First-principles data

HSE06 hybrid DFT predicts that CuGaCl3Br [P1] has a theoretical bandgap energy of 3.76 eV.
DFT (PBEsol) predicts that Ca2HFBr2 [P-4m2] (remark: doubtful: it relaxed to a cell whose proportions differ from the given one's by over 8%) has a bulk elastic modulus of 22 GPa.
PET-OMat-S (machine-learned potential) predicts that Co2N [P42/mnm] has a heat of formation of 0.03 eV/atom.
DFT (PBEsol) predicts that Fe2CoB2 [Immm] (at 10 GPa) has a magnetic moment of 0.71 Bohr magnetons per atom.
rev-vdW-DF2 predicts that CrSCl [Pmmn] ((001) in-plane biaxial strain of +1%) has a lattice parameter along the a axis of 3.461 Å, a cell parameter along the b axis of 4.775 Å, a lattice constant c of 7.237 Å, a mass per unit volume of 3.318 g cm⁻³, a nearest-neighbor distance averaged over all atoms of 2.368 Å and a minimum first-shell distance around Cl of 2.365 Å.
PET-OMAD-S (machine-learned potential) predicts that Sn4ZnTe5 [I4] (remark: without LO-TO splitting) has a highest optical phonon frequency at Γ of 130 1/cm.
HSE06 hybrid DFT gives MnIr4Ge6 [I-42m] (on the lattice of MnCo4Ge6) a magnetic moment of 0.43 Bohr magnetons per atom.
DFT-LDA predicts that Pb2ZnReO6 [I4/m] has a magnetic moment of 0.00 Bohr magnetons per atom.